Computed values

We ran r2SCAN on scandium zirconium nitride (ScZr4N4) (space group C2/m, #12) (spin-orbit: if heavy) and found that its α²F-weighted log-average phonon energy from r2SCAN, including any correction for SOC is 29.0 meV, its clean-limit London penetration depth (r2SCAN, with any spin-orbit correction) is 66 nm, its intrinsic coherence length ξ0 (r²SCAN, SOC-corrected where applicable) is 59 nm, its r2SCAN Fermi-surface spread of the superconducting gap Δk, including any spin-orbit correction is 43 %, its λ⟨ω²⟩ (r2SCAN, with any SOC correction) is 942 meV² and its μ₀H_c(0 K) is 65 mT. When the (011) surface of Li5NbO5 (space group P-1) is calculated with r2SCAN, the VBM depth below vacuum is 5.9 eV. When Bi4Sr8H2O (space group I4/mmm, #139) is calculated with r2SCAN, the net spin moment is 0.0 μB per atom. We ran strained cells' stresses (r2SCAN) on Hf3GeO8 (space group I-42m, #121) and found that its longitudinal (P-wave) modulus fed into AMSET is 301 GPa. We ran HSE06 on Bi3AsTe6 (space group R3m, #160) and found that its net spin moment is 0.0 μB per atom. We ran r2SCAN+rVV10 on PdTi3Se6 (space group R-3) and found that its net spin moment is 0.0 μB per atom. We ran HSE06 on strontium silver oxide (SrAgO2) (space group C2/m, #12) (remark: without LO-TO splitting) and found that its highest optical phonon frequency at Γ is 524 cm⁻¹. When the Sr-Pd-Au compound Sr3Pd2Au3 (space group P-62m, #189) is calculated with r2SCAN, the ratio of the second-largest to the largest principal plasma energy is 1, the solar absorption efficiency of a flat surface is 46 %, the visible light transmission (VLT) at 10 nm film thickness is 44 %, the plasmonic quality factor −ε1/ε2 at 633 nm is 0.25, the power reflection coefficient at 633 nm is 47 % and the polarization-dependent reflectance difference (633 nm) is 32 points. When Li3Nb4O12 (space group P1) is calculated with r2SCAN, the average volume per atom is 11 Å^3/atom. We ran r2SCAN+rVV10 with the gap of HSE06, with independent particles on OsGa3 (space group P42/mnm) and found that its largest principal value of the long-wavelength refractive index n∞ is 3.79 and its effective single-oscillator energy is 3.5 eV. When cesium rubidium silver phosphide (Cs2RbAg3P2) (space group R-3m, #166) is calculated with r2SCAN+rVV10, the B0 is 26 GPa. We ran r2SCAN+D4 on Sb2S (space group P-3m1, #164) (remark: only rough, in a semimetal) and found that its ratio of the second-largest to the largest principal plasma energy is 1.